Calculated properties

Task: estimate the r²SCAN result for a silicon dangling bond back-bonded to three silicon atoms near the interface of Al2O3 with Si(001) (0.5 Å into the Si from interface 2, the lower (001) face of Si against Al2O3, total charge 0, reaction: Si-H + HF → Si-F + H2) (remark: one path at one site in one model; not checked against measurements).
Answer: relative energy of the initial configuration (zero: neutral passivated defect alone + gaseous HF) -0.21 eV, transition-state energy relative to the isolated neutral passivated site and gas-phase HF 1.09 eV, energy of the final configuration relative to an isolated uncharged passivated centre and one HF molecule in vacuum -0.75 eV and reaction energy referenced to isolated reactants, with the products fully separated -1.07 eV

Task: estimate the HSE result for substitutional Al on the Ge site in α-quartz GeO2 (spin state with total moment 1 μB for defect charge 0 and 0 μB for defect charge -1) (remark: such values missed their lab check).
Answer: emission bandwidth at 0 K for electron capture by a center of charge 0 0.60 eV and emission FWHM at 0 K for hole capture in charge state -1 0.42 eV

Q: What does PBE0-D3(BJ)//ωB97X-D3(BJ) give for the gas-phase protolysis Pt(CH3)I(CO)2 + HI → PtI2(CO)2 + CH4 (remark: the same calculation in ωB97M-V missed its lab check on activation energies)?
A: The enthalpy of the singlet transition state relative to the separated reactants at 298 K is 74.7 kJ mol⁻¹.

Q: What does ωB97M-V//ωB97X-D3(BJ) give for the gas-phase ligand exchange SiBr4 + Al(N(CH3)2)3 → SiBr3N(CH3)2 + Al(N(CH3)2)2Br?
A: The ratio of the Eckart tunneling-corrected to the uncorrected rate constant for the highest TS at 100 °C is 1, the ratio of the Eckart tunneling-corrected to the uncorrected rate constant for the highest TS at 200 °C is 1, the ratio of the Eckart tunneling-corrected to the uncorrected rate constant for the highest TS at 300 °C is 1 and the ratio of the Eckart tunneling-corrected to the uncorrected rate constant for the highest TS at 400 °C is 1.

Task: estimate the HSE result for Ca on Hf's site next to Ta on Hf's site in monoclinic HfO2 (P21/c) (in its lowest form at each charge) (remark: the supercell may bias an open shell's anisotropy; not checked against measurements).
Answer: lowest principal value of the force dipole tensor at defect charge q = -2, Fermi level at the top of the valence band (positive when it dilates the crystal) 3.4 eV, middle eigenvalue of the elastic dipole tensor, charge state -2, EF at the valence band maximum (positive for lattice expansion) 6.5 eV and most positive principal value of the elastic dipole tensor for charge state -2, Fermi level pinned at the VBM (positive for an expansive defect) 14.9 eV

Task: estimate the HSE result for Cd on Si's site in 4H-SiC (P63mc) (4H polytype, charge +1, spin 3/2, on the hexagonal site of Si, about C3v symmetry, nucleus: C with 4 Si at 1.88 to 1.89 Å, 2.88 Å from the atom with the most spin, mean of 3 alike, the lower in isotropic coupling's size of 2 such).
Answer: ¹³C hyperfine A-tensor eigenvalue closest to zero 1.72 MHz, principal ¹³C hyperfine coupling constant of intermediate magnitude 1.80 MHz, ¹³C hyperfine tensor eigenvalue with the largest absolute value 6.62 MHz and core-polarization correction to the ¹³C Fermi-contact hyperfine coupling -1.72 MHz

Task: estimate the ωB97M-V/SMD//B3LYP-D4 with 12 explicit outer waters result for [Ga(C7H6N2)(OH)(H2O)4]2+ in water (octahedral, singlet, ligand bound by 1 ring N, protonated at ring N; ligand, in any protonation state: benzimidazole).
Answer: sum of IAO charges on the outer-shell water molecules 0.47 e

Q: What does PW6B95-D3(BJ)//ωB97X-D3(BJ) give for an intermediate of the gas-phase ligand exchange Al(CH3)2Cl + Al(N(CH3)2)3 → Al(N(CH3)2)(CH3)2 + Al(N(CH3)2)2Cl (total spin 0, having both the existing and the new bonds) (remark: not checked against measurements)?
A: The ΔH_298 with respect to the isolated reactants is -179.5 kJ mol⁻¹.

Task: estimate the r²SCAN result for an O atom (bonded to 4 Zn; 3.68 Å from the defect) at an O vacancy holding two H (charge +2; as one H on metal and a hydroxyl; the missing O was bonded to 3 In and 1 Zn; nearest metals Zn at 1.9 Å, In at 2.1 Å, In at 2.2 Å, Ga at 3.7 Å and In at 3.8 Å) in a-InGaZnO (In:Ga:Zn = 2:1:2) (remark: not checked against measurements; a learned potential made the glass; without the cell's charged background, about 0.2 eV higher per unit of positive charge; with the core hole its sign may differ).
Answer: ΔEB(O 1s, initial state) with respect to the pristine-film O average 0.24 eV and O 1s binding energy shift in the initial-state approximation, relative to the same atom without the defect -0.04 eV

Task: estimate the transition-state theory with Eckart tunneling on ωB97M-V//ωB97X-D3(BJ) result for the formation of RuH2(SiH2Cl)Cl(PF3)3 from RuH2(PF3)3 and SiH2Cl2 by gas-phase oxidative addition (remark: this method missed its lab check on rates; overstated, as the saddle lies below the reactants; may be far slower at low pressure).
Answer: common logarithm of the limiting high-pressure reaction probability per collision at 100 °C -3.3, common logarithm of the limiting high-pressure reaction probability per collision at 200 °C -4.1, common logarithm of the limiting high-pressure reaction probability per collision at 300 °C -4.6 and common logarithm of the limiting high-pressure reaction probability per collision at 400 °C -5.0

Q: What does r²SCAN+rVV10//rev-vdW-DF2 give for the reaction Ru(acac)2(CO)2* → Ru(acac)2(CO)* + CO* on Ru(10-15) (acac: acetylacetonate) (remark: this method puts whole depositions too far uphill)?
A: The reaction energy for separately adsorbed reactants and products is -2.45 eV.

Task: estimate the r²SCAN result for an O atom (bonded to 2 Ga and 1 Zn; 3.15 Å from the defect) at an O vacancy holding one H (charge -1; as H on metal; the missing O was bonded to 3 In; nearest metals In at 2.1 Å, In at 2.6 Å, In at 2.6 Å, Ga at 2.6 Å and Ga at 3.1 Å) in a-InGaZnO (In:Ga:Zn = 2:1:3) (remark: not checked against measurements; a learned potential made the glass; the structure isn't a minimum in HSE06; it may ionize in a larger cell; metals trap two of the electrons, and in HSE06 such forms are almost never as stable as charge +1; without the cell's charged background, about 0.2 eV higher per unit of positive charge; with the core hole its sign may differ).
Answer: ΔEB(O 1s, initial state) with respect to the pristine-film O average -0.57 eV and O 1s binding energy shift in the initial-state approximation, relative to the same atom without the defect -0.01 eV

Q: What does GGA-PBEsol give for the band of the wag of CH2 bonded to C and Ru (mixed with the bend of OH bonded to Si; the lower in wavenumber of 2 such; one mode per cell) at the reacting site after the step O-H* + Ru(EtCp)(dmpd) → O-Ru(dmpd)* + EtCpH (dmpd = 2,4-dimethylpentadienyl) on SiO2(101) (α-cristobalite, 4.9 single silanols/nm²) (1.6 nm² per periodic cell) (remark: not checked against measurements; the product may have lower forms; rough, from few k-points)?
A: The sum of the two in-plane components of the infrared intensity per cell is 19 km/mol.

Task: estimate the ωB97M-V/SMD//B3LYP-D4 result for the attack of OH⁻ on SiF3-OAl(OH)2(H2O) (a cluster representing aluminum silicate) that breaks the Si–O bond in water (plus 3 explicit H2O, etchant conc. 1 M, proceeding associatively) (remark: this method missed its lab check; no saddle was found, so a constrained structure stands in for it; includes the metal's uptake of water; the metal may hold too few waters; forms with a further bridge, which can be much lower, were left out).
Answer: G(TS4) − G(separated reactants) for Si-O cleavage at 25 °C -38.6 kJ mol⁻¹

Q: What does rev-vdW-DF2 give for the reaction Ta(NH3)Cp(CO)4* → TaCp(CO)4* + NH3* on N-terminated ε-TaN(10-11) (remark: this method missed its lab check)?
A: The intrinsic activation energy of the surface step, from the adsorbed reactant is 0.75 eV.

Q: What does r²SCAN give for a Ga atom (bonded to 4 O; 3.27 Å from the defect) at interstitial H (charge -1; as a hydroxyl; nearest metals In at 2.6 Å, In at 2.6 Å, Ga at 2.7 Å, Ga at 2.8 Å and Ga at 3.0 Å) in a-InGaZnO (In:Ga:Zn = 1:2:1) (remark: such values missed their lab check; a learned potential made the glass; metals trap two of the electrons, and in HSE06 such forms are almost never as stable as charge +1; includes a lasting rearrangement of the glass; the sign means little, as η is near 1)?
A: The C_Q(⁷¹Ga) is 18.1 MHz and the electric-field-gradient (EFG) asymmetry η is 0.97.

Q: What does r²SCAN+rVV10 give for a single Au adatom on Ag(110) (remark: this method missed its lab check on metal adatoms)?
A: The energy change on adsorbing an isolated atom on the surface (negative if bound) is -3.724 eV.

Q: What does detailed balance with unit sticking on r²SCAN+rVV10//rev-vdW-DF2 give for Al(iPr-amd)(CH3)2 adsorbed on Cu(111) (iPr-amd: N,N'-diisopropylacetamidinate) (remark: the same calculation in rev-vdW-DF2 missed its lab check on binding energies)?
A: The log10(k_des/s⁻¹) at 300 °C is 7.7.

Q: What does HSE give for substitutional Ir on the Ti site in rutile TiO2 (P42/mnm, No. 136) (charge +2, spin 3/2, about D2h symmetry, nucleus: Ir with 6 O at 1.89 to 1.94 Å, part of the defect and with the most spin)?
A: The N↑ − N↓ in the atom's Voronoi cell is 1.591 electrons, the PAW-sphere s spin population of the atom is 0.089 electrons, the site-projected net spin of p character (PAW sphere) is 0.009 electrons, the d-orbital spin population in the atom's PAW sphere is 1.619 electrons and the f-projected spin magnetization within the atom's PAW sphere is -0.001 electrons.

Task: estimate the HSE06 on r²SCAN geometries result for an In atom (bonded to 6 O; to 7 O without the defect; 2.60 Å from the defect) at an O vacancy holding two H (charge +2; as one H on metal and a hydroxyl; the missing O was bonded to 3 In and 1 Zn; nearest metals In at 2.1 Å, In at 2.3 Å, Zn at 2.3 Å, In at 2.6 Å and Ga at 3.3 Å) in a-InGaZnO (In:Ga:Zn = 4:1:1) (remark: such values missed their lab check, which had only other elements; a learned potential made the glass).
Answer: ¹¹⁵In quadrupolar coupling constant C_Q -240 MHz

Task: estimate the r²SCAN result for GaP (P63mc, No. 186) (wurtzite-type, stretched along [0001] with transverse and shear stresses relaxed to zero) (remark: on a k-mesh that may miss the band edges).
Answer: theoretical band gap at 12.5% tensile strain 0.59 eV, theoretical band gap at 15% tensile strain 0.48 eV, theoretical band gap at 16.2% tensile strain 0.48 eV and theoretical band gap at 17.5% tensile strain 0.52 eV

Task: estimate the G0W0@ωB97X-D3(BJ)//ωB97X-D3(BJ) result for gaseous GaCl3(PMe3) (name: trichloro(trimethylphosphine)gallium) (remark: not checked against measurements).
Answer: IE of occupied level 14, numbered from the top with degenerate levels merged 23.7 eV, IE of occupied level 15, numbered from the top with degenerate levels merged 23.8 eV, IE of occupied level 16, numbered from the top with degenerate levels merged 24.3 eV, IE of occupied level 17, numbered from the top with degenerate levels merged 25.8 eV, IE of occupied level 18, numbered from the top with degenerate levels merged 26.5 eV and IE of occupied level 19, numbered from the top with degenerate levels merged 26.5 eV

Q: What does r²SCAN give for InAs (F-43m, No. 216) (uniaxial tension along [111] superimposed on a constant hydrostatic tensile stress of 2 GPa, other stress components relaxed, stress and strain relative to the hydrostatic state)?
A: The interatomic distance of the most elongated In-As neighbor pair at 0% strain in tension is 2.679 Å, the interatomic distance of the most elongated In-As neighbor pair at 1% strain in tension is 2.694 Å, the interatomic distance of the most elongated In-As neighbor pair at 2.5% strain in tension is 2.719 Å, the interatomic distance of the most elongated In-As neighbor pair at 5% strain in tension is 2.765 Å, the interatomic distance of the most elongated In-As neighbor pair at 7.5% strain in tension is 2.821 Å and the interatomic distance of the most elongated In-As neighbor pair at 10% strain in tension is 2.886 Å.

Q: What does RPBE//rev-vdW-DF2 give for adsorbed CH3 on a NiAl(110) surface terminated by aluminum and nickel and already carrying 2.4 acetylacetonate ligands per square nanometer (1.64 nm² cell, acac: acetylacetonate) (remark: the same calculation in rev-vdW-DF2 missed its lab check on clean surfaces)?
A: The adsorption energy ΔE_ads (exothermic negative) is -0.96 eV.